compound  system  method  remark  Q_Bader of F (ground state) [e]  Bader charge on core-ionised F, counting the hole's positive charge [e]  gain in QTAIM electron population of the adsorbate due to the core hole (exaggerates the charge transfer)
bare (001) surface of monoclinic HfO2  F atom (bonded to Si, and to Hf of the surface; F-Si 1.71 Å, F-surface Hf 2.20 Å) of intact adsorbed SiF4, adsorbed at a surface density of 0.95 × 10¹⁴ per cm²  r2SCAN on r2SCAN+rVV10 geometries  the surface is metastable, as it has a lower form; at best metastable, as a reacted form is lower; a bond of the surface opens  -0.83  -0.05  0.17